Ti5MoN6 (C2/m)
functional: PET-OMat-S (machine-learned potential)
Hill shear modulus: 141.5 GPa
Young's modulus (Voigt–Reuss–Hill average): 361.1 GPa
Hill-averaged Poisson ratio: 0.276
longitudinal sound velocity vl (polycrystalline): 8.744 km/s
polycrystalline transverse sound velocity: 4.861 km/s
elastic Debye temperature θD: 756.0 K

SnGe2Si3N8 (Pm), neutral N vacancy (site 5 of 8), 28-atom cell
functional: PBEsol
remark: doubtful
total magnetization of the cell: 0.082 μ_B
maximum site-projected spin moment: 0.023 μ_B

Cu4Zn (I4/m)
functional: SCAN
density of electronic states g(E) within roughly 0.4 eV on either side of the Fermi level: 0.274 states/eV per atom

Ge8S2Se3Te3 (Pm), neutral Ge vacancy (site 5 of 8), 32-atom cell, from the pure elements
functional: PET-OMAD-S (machine-learned potential)
remark: doubtful: it includes the strain energy of another functional's geometry
energy of formation: 0.45 eV

Al7GaTe4Se4 (R3m)
functional: PET-OMat-S+D3(BJ) (machine-learned potential)
atomic volume: 27.4 A^3/atom

Mg2Mo3O8 (P63mc)
functional: PBEsol
remark: doubtful: the cell's symmetry or starting geometry may have kept it from a lower structure
density of electronic states g(E) within roughly 0.4 eV on either side of the Fermi level: 0.074 states/eV per atom

(10-10)-oriented trigonal CrMo3N4 surface (P-3m1), 12.3 Å thick
functional: r2SCAN
remark: doubtful
specific surface energy: 2.25 J/m2

FeB-type TiSi (Pnma), (010) surface, 7.2 Å film
functional: PBE
remark: doubtful: it includes the strain energy of another functional's geometry
specific surface energy: 1.92 J/m2

Cd2SSe (R-3m), (11-20) surface, 7.9 Å film
functional: revPBE
EA: 4.76 eV

MgZn4S4O (Imm2)
functional: PBEsol
bulk elastic modulus: 82 GPa

monoclinic Ir2GeSi (P21)
functional: SevenNet-l3i5 (machine-learned potential)
remark: without LO-TO splitting
highest optical phonon frequency at Γ: 464 cm-1

Ti3Pt3Ge2Si (P3m1)
functional: PBE
elastic stiffness coefficient c13: 101.2 GPa
elastic stiffness coefficient c33: 266.3 GPa
elastic stiffness coefficient c44: 54.64 GPa

AuInSn2, (110) film, about 7 Å thick (on the ordered crystal's own axes), with Cu for the outermost In
functional: PBEsol
average nearest-neighbor distance: 2.771 Å
thickness between the outermost atoms: 4.829 Å
nearest-neighbour separation between a substitutional atom and the host film: 2.655 Å

(11-20)-oriented rhombohedral InCdScO4 surface (R3m), 3.4 Å thick
functional: LDA
EA: 4.28 eV

WMoN2 (P-6m2), (11-20) surface, 7.1 Å film
functional: r²SCAN+rVV10
density of electronic states g(E) within roughly 0.2 eV on either side of the Fermi level: 0.540 states/eV per atom

1T-HfS2, nanosheet, N = 2 layers
functional: PBE0@PBE
E_vac − E_VBM: 7.20 eV

orthorhombic PtSnSe4 (Imma)
functional: r2SCAN
length of lattice vector a: 7.510 Å
lattice parameter b: 7.706 Å
cell parameter along the c axis: 10.62 Å

orthorhombic ZrCrO3 (Pnma), oxygen-site nitrogen (N(O)) (2-fold site), 4.17% N doping
functional: PBEsol
remark: not the ground state
total magnetization of the cell: 30.95 μ_B
maximum site-projected spin moment: 2.858 μ_B

Ba3SrHg2Bi4 (Cm)
functional: PBEsol
Ba–neighbour distance averaged over the 8 closest atoms: 3.569 Å
Sr–neighbour distance averaged over the 8 closest atoms: 3.531 Å

rhombohedral AlTiPr2O6 (R-3)
functional: HSE03
total magnetic moment per atom: 0.50 μ_B/atom

monoclinic MgSiO3 (C2/m), magnesium-site aluminum (Al(Mg)), substituted fraction x = 1/6
functional: PBE+D3
remark: doubtful: it includes the strain energy of another functional's geometry
substitutional energy: 2.26 eV

HfC (P63/mmc)
functional: PBE
density of electronic states g(E) within roughly 0.4 eV on either side of the Fermi level: 0.098 states/eV per atom

monoclinic AlGa2In2P5 (Cm), neutral phosphorus vacancy (V(P)) (site 5 of 5), 30 atoms per supercell
functional: PBE
remark: doubtful
total magnetization of the cell: 0.375 μ_B
maximum site-projected spin moment: 0.103 μ_B

Bi3SbSeTe5 (P1), Sn substituting for Bi (next to 1 Se and 5 Te), 1 in 9
functional: SevenNet-0+D3(BJ) (machine-learned potential)
substitutional energy: -0.15 eV